DFT results

When Pr2O3 (P-3m1) is measured, a = 3.86, c = 6.018 Å (La2O3 type). BLYP predicts that hexagonal Pr2O3 has a lattice parameter a of 3.940 Å and a lattice parameter c of 6.277 Å.